DFT results

Calculations on Cd2Sn2SbP3 (space group C2) with r2SCAN+rVV10 and r2SCAN (remark: signs depend on the cell's orientation) yield a piezoelectric constant d14 of 1.1 pC/N, a piezoelectric constant d16 of 0.7 pC/N, a piezoelectric constant d21 of 0.6 pC/N, a piezoelectric constant d22 of 1.1 pC/N, a piezoelectric constant d23 of -1.5 pC/N and a piezoelectric constant d25 of 0.0 pC/N.